{"compound": "zirconia", "system": "(100)-oriented slab, approximately 9 Å thick, with Hf on the outermost Zr sites", "method": "DFT (PBEsol)", "conduction band minimum below the vacuum level [eV]": 2.01}
{"compound": "CoNiGe2Si2", "space_group": "R3m", "system": "Al substituting for Co, 1 in 4", "method": "RPBE", "remark": "doubtful", "ΔE_sub [eV]": 2.12}
{"compound": "(0 0 1)-oriented monoclinic GeSi₅Ta₃ surface", "space_group": "C2, monoclinic", "system": "19.8 Å thick film", "method": "DFT (PBEsol)", "calculated band gap [eV]": 0.00}
{"compound": "monoclinic GeMoSi₅W₂", "space_group": "C2, monoclinic", "method": "DFT (LDA)", "density [g cm⁻³]": 9.383, "average nearest-neighbor distance [Å]": 2.546, "a [Å]": 4.585, "lattice parameter b [Å]": 7.934, "lattice parameter c [Å]": 6.585, "lattice angle β of the conventional cell [°]": 90.26}
{"compound": "tetragonal CsAuCl3 perovskite", "space_group": "I4/mmm", "system": "neutral O interstitial, 30-atom cell", "method": "HSE06@PBE", "calculated largest energy gap near the Fermi level [eV]": 1.575, "calculated highest occupied to lowest unoccupied eigenvalue gap [eV]": 0.928}
{"compound": "boron phosphide", "system": "(110)-oriented slab, approximately 11 Å thick, with Sb on the outermost P sites", "method": "vdW-DF-C09", "DOS within ~0.2 eV of E_F [states/eV per atom]": 0.146}
{"compound": "rhombohedral scandium aluminum gallium oxide Sc₂AlGaO₆", "space_group": "R3, rhombohedral", "method": "DFT (LDA)", "remark": "doubtful: it includes the strain energy of another functional's geometry", "ScAlO₃–ScGaO₃ mixing energy (R3c endmembers as reference) [meV per atom]": 4.853}
{"compound": "GeSb2Se4", "space_group": "R3m", "method": "rev-vdW-DF2", "remark": "doubtful: the gap is so narrow that the bands may be inverted", "electron band mass [m_0]": 0.16}